[harmonic transition-state theory on r2SCAN+rVV10//rev-vdW-DF2] HCHO* → HCO* + H* on Mo(110) precovered with 2.7 CH₂CHCH₂/nm², 1.12 nm² cell (remark: the same calculation in rev-vdW-DF2 missed its lab check on clean surfaces' barriers; any barrier to entering the layer is left out): log10 of the reactive uptake coefficient at 300 °C, excluding site blocking by the layer = 0.0